{"compound": "Al diffusion along the Σ5(310)[001] STGB in fcc Rh", "method": "RPBE", "remark": "the same calculation in r2SCAN missed its lab check", "diffusion activation energy along [1-30], including any defect formation [eV]": 2.03}
{"compound": "Mg diffusion along the Σ13 (320)[001] symmetric tilt grain boundary in fcc Cu", "method": "DFT-PBEsol", "remark": "the same calculation in r2SCAN missed its lab check", "diffusion activation energy along [001], including any defect formation [eV]": 1.47, "diffusion activation energy along [2-30], including any defect formation [eV]": 1.82, "activation energy in the easiest direction minus the bulk value [eV]": -0.40, "minimum Qgb plus segregation energy, relative to lattice diffusion [eV]": -1.15}
{"compound": "Y diffusion in bulk hcp Ru", "method": "DFT-PBEsol", "remark": "the same calculation in r2SCAN missed its lab check", "activation energy for diffusion (including any defect formation energy) [eV]": 4.59}
{"compound": "Si diffusion in bulk Al", "method": "DFT-PBEsol", "remark": "the same calculation in r2SCAN missed its lab check", "activation energy for diffusion (including any defect formation energy) [eV]": 1.28}
{"compound": "migration of Mg atoms through the bulk iridium lattice", "method": "DFT (r2SCAN)", "remark": "this method missed its lab check", "activation energy for diffusion (including any defect formation energy) [eV]": 4.26}
{"compound": "zinc diffusing along a symmetric Σ3 (112)[1-10] tilt grain boundary in BCC molybdenum", "method": "RPBE", "remark": "the same calculation in r2SCAN missed its lab check", "diffusion activation energy along [1-10], including any defect formation [eV]": 3.71, "diffusion activation energy along [11-1], including any defect formation [eV]": 3.49, "activation energy in the easiest direction minus the bulk value [eV]": -0.43, "minimum Qgb plus segregation energy, relative to lattice diffusion [eV]": -0.59}
{"compound": "migration of titanium in the plane of the coincidence interface between Rh(111) and the N-terminated (111) face of TiN", "system": "16:13 coincidence cell, rotation angle 13.9°, TiN strained by -0.4% and -0.4%", "method": "RPBE", "remark": "the same calculation in r2SCAN missed its lab check; an idealized interface", "diffusion activation energy along [-101], including any defect formation [eV]": 2.11, "diffusion activation energy along [1-21], including any defect formation [eV]": 2.11, "activation energy in the easiest direction minus the bulk value [eV]": -1.35, "minimum Qgb plus segregation energy, relative to lattice diffusion [eV]": -2.55}